α-Zr₂N₂S by r²SCAN => magnetization M 0.00 μB per atom
kusachiite (Bi₂CuO₄) by r²SCAN+U+rVV10 => magnetization M 0.00 μB per atom
tetragonal Sm₂Ru₅Ga₉ (space group I4/mmm, #139) by r²SCAN (remark: 4f moments left out) => magnetization M 0.00 μB per atom
LaAl5 (space group P6/mmm) by r²SCAN => magnetization M 0.00 μB per atom
tetragonal SrRhZn₃ (space group P4/nmm, #129) by r²SCAN => magnetization M 0.00 μB per atom
trigonal Sc₃Sb₂S (space group P3̄m1, #164) by r²SCAN => magnetization M 0.00 μB per atom
calcium-ferrite-type CaGa₂O₄ (space group Pnma, #62) by r²SCAN => magnetization M 0.00 μB per atom
monoclinic MnNbOF₅·4H₂O (space group P2₁, #4) by r²SCAN+U+rVV10 => magnetization M 0.00 μB per atom
thortveitite-type Cd₂As₂O₇ by r²SCAN => magnetization M 0.00 μB per atom
SrZr(BO3)2 (space group R-3) by r²SCAN => magnetization M 0.00 μB per atom
K2Fe5Se5 (space group I4/m) by r²SCAN (remark: the magnetic order is undecided) => magnetization M 0.00 μB per atom
antiperovskite Ca₃SnO (space group Pm3̄m, #221) by r²SCAN+rVV10 => magnetization M 0.00 μB per atom
rhombohedral ScTiN₂ (space group R3̄m, #166) by r²SCAN => magnetization M 0.00 μB per atom
tetragonal ScTiAs (space group P4/nmm, #129) by r²SCAN (remark: the magnetic order is undecided) => magnetization M 0.00 μB per atom
orthorhombic MgCoGa (space group Imma, #74) by PBEsol (remark: the magnetic order is undecided) => magnetization M 0.30 μB per atom
orthorhombic HoNiAl₂ (space group Cmcm, #63) by r²SCAN (remark: 4f moments left out) => magnetization M 0.00 μB per atom
Mg3Ga2Se6 (space group R3) by r²SCAN => magnetization M 0.00 μB per atom
orthorhombic SrFe₂OSe₂ (space group Pmmn, #59) by r²SCAN => magnetization M 0.00 μB per atom
orthorhombic Sr₄Pd₃P (space group Pmm2, #25) by r²SCAN => magnetization M 0.00 μB per atom
hexagonal Pm₂RhSi₃ (space group P6/mmm, #191) by r²SCAN (remark: 4f moments left out) => magnetization M 0.00 μB per atom
orthorhombic Hf₂Al₃ (space group Fdd2, #43) by r²SCAN => magnetization M 0.00 μB per atom
hexagonal LaRhIn (space group P6̄2m, #189) by PBEsol => magnetization M 0.00 μB per atom
HgGa4As4Se (space group R3m) by r²SCAN+rVV10 => magnetization M 0.00 μB per atom
rhombohedral K₆Na₂MnMo₆O₂₄·12H₂O (space group R3̄m, #166) by r²SCAN+U+rVV10 (remark: the magnetic order is undecided) => magnetization M 0.04 μB per atom
orthorhombic Sc₆Ni₂Pd (space group Immm, #71) by r²SCAN => magnetization M 0.00 μB per atom
cubic Ti₂MnRh (space group Fm3̄m, #225) by r²SCAN => magnetization M 0.00 μB per atom
barite-type BaBeF₄ by r²SCAN+rVV10 => magnetization M 0.00 μB per atom
monoclinic Sr₂VO(AsO₄)₂ (space group Cc, #9) by HSE06 (remark: the magnetic order is undecided) => magnetization M 0.07 μB per atom
Cu2Au5 (space group C2/c) by r²SCAN => magnetization M 0.00 μB per atom
monoclinic NiSiO₃ (space group C2/c, #15) by r²SCAN+U => magnetization M 0.00 μB per atom
cubic ZrCd₇ (space group Fm3̄m, #225) by r²SCAN => magnetization M 0.00 μB per atom
CdCrO4 (space group Cmcm) by r²SCAN => magnetization M 0.00 μB per atom